Calculated properties

polar orthorhombic HfO2 (space group Pca21), complex formed by Si on the Hf site and Mg on the Hf site (Si_Hf–Mg_Hf), charge -3, spin 1/2, about C1 symmetry, nucleus: O with 3 Hf at 2.04 to 2.14 Å, 2.82 Å from the atom with the most spin by r2SCAN on HSE06 geometries (remark: the electron may be partly the host's own; in a test radical the isotropic part was over 25% off the all-electron value) -> ¹⁷O Fermi contact term -25.1 MHz, ¹⁷O anisotropic HFCC A_aniso (A∥ = A_iso + 2A_aniso) -3.35 MHz
alpha-Al2O3 (space group R-3c), Cr on Al's site, charge -1, spin 2, about C1 symmetry, nucleus: O with 3 Al at 1.80 to 1.92 Å and 1 Cr at 2.20 Å, 2.2 Å from the atom with the most spin by r2SCAN on HSE06 geometries (remark: in a test radical the isotropic part was over 25% off the all-electron value) -> ¹⁷O Fermi contact term -14.2 MHz, ¹⁷O anisotropic HFCC A_aniso (A∥ = A_iso + 2A_aniso) -1.59 MHz
monoclinic ZrO2 (space group P21/c), Tc on Zr's site, charge -1, spin 1, about C1 symmetry, nucleus: O with 3 Zr at 2.13 to 2.25 Å and 1 Tc at 2.22 Å, 2.22 Å from the atom with the most spin by DD-PBE0 on HSE06 geometries -> ¹⁷O Fermi contact term -5.82 MHz, ¹⁷O anisotropic HFCC A_aniso (A∥ = A_iso + 2A_aniso) -1.94 MHz, e²qQ/h for ¹⁷O -1.51 MHz, Voronoi atomic spin population ρ 0.028 electrons
ordered Hf0.5Zr0.5O2 (space group Pc), Sr on the Hf site (Sr_Hf), polar orthorhombic phase, Hf and Zr in alternate (001) planes, charge -1, spin 1/2, about C1 symmetry, nucleus: O with 1 O at 2.08 Å, 2 Zr at 2.19 to 2.35 Å and 2 Hf at 2.20 to 2.25 Å, 2.08 Å from the atom with the most spin by hybrid DFT (HSE06) (remark: this charge is never the stable one) -> ¹⁷O Fermi contact term -75.3 MHz, ¹⁷O anisotropic HFCC A_aniso (A∥ = A_iso + 2A_aniso) -58.7 MHz, e²qQ/h for ¹⁷O -5.44 MHz, asymmetry parameter of the electric-field-gradient (EFG) tensor 0.30, Voronoi atomic spin population ρ 0.355 electrons, s-orbital spin population in the atom's PAW sphere 0.011 electrons